Si6As8Se3 (P31m) was studied in hybrid DFT (HSE06), where its min[E_CB2(k) − E_CB1(k)] for k near the CBM (HSE06, up to 5 eV) equals 0.01 eV and its HSE06 limited electron DOS mass equals 1.88 m₀.